Simulation summary

1. La3Mn2Sb3O14 [R-3m], Bi substituting for Sb, 1 in 6: HSE06 hybrid DFT calculated largest eigenvalue gap in the neighborhood of the Fermi level 1.882 eV, calculated energy gap between occupied and unoccupied states 1.882 eV, net magnetic moment of the simulation cell (spin only) 18 μ_B, highest spin moment of any atom 4.458 μ_B
2. WNb₂TaS₈ [No. 44], neutral W-on-Nb antisite defect, supercell of 24 atoms: rVV10 (remark: doubtful: the cells may differ in a second way, such as a distortion that only some of them made, so their differences needn't come from the stated change) DOS within ~0.4 eV of EF 0.540 states/eV per atom
3. ordered Ba₀.₅Ca₀.₅IrN [No. 115], neutral missing Ba atom, pure-element reservoirs, 24-atom supercell: HSE06 hybrid DFT (remark: doubtful: it includes the strain energy of another functional's geometry) E_f 4.3 eV
4. Y2Ir3Rh [R-3m], Co substituting for Rh, 1 in 4: DFT (PBEsol) energy of substitution 0.6 eV
5. ordered Sn₀.₅Ge₀.₅Se₀.₅Te₀.₅ [No. 156], Cl substitutional on Se (site 2 of 3), substituted fraction x = 1/9: r2SCAN meta-GGA cell parameter a 4.249 Å, lattice parameter c 21.46 Å, mean dopant–neighbour distance over the 6 closest atoms 3.106 Å, volume change per atom -0.419 %
6. Mo₂Zr₂C₃ [No. 160], (11-20) facet, d_slab = 4.7 Å: r2SCAN meta-GGA γ_surf 2.5 J/m^2
7. Zr3MnIn6 [Pm]: PET-OMat-S (machine-learned potential) Voigt–Reuss–Hill shear modulus 42.75 GPa, E_Hill 109.5 GPa, highest phonon frequency at q = 0 for the cell used in the calculation 189.6 1/cm, energy of mixing ΔE_mix (reference states: Mn₂In₃ and Zr₂In₃, both in space group P4/m) 14.22 meV atom⁻¹, Poisson's ratio (Hill) 0.281, aggregate compressional wave velocity VP 4.253 km/s
8. GaPt₂Mg [No. 194], neutral missing Pt atom, pure-element reservoirs, 32-atom supercell: HSE06 hybrid DFT (remark: doubtful: it includes the strain energy of another functional's geometry) E_f 1.4 eV
9. Ga₃Co₂Sc [No. 63]: HSE06 hybrid DFT enthalpy of formation -0.2 eV atom⁻¹
10. PtSn₂S₃Se₃ [No. 156], I substitutional on Se (site 1 of 3), substituted fraction x = 1/12: DFT-LDA calculated energy gap between occupied and unoccupied states 0.000 eV
11. Y4AgZn [P4/mmm], (110) surface, 7.5 Å film: r2SCAN meta-GGA γ_surf 1.0 J/m^2
12. RhZr₄Ge [No. 97]: r2SCAN meta-GGA enthalpy of formation -0.7 eV atom⁻¹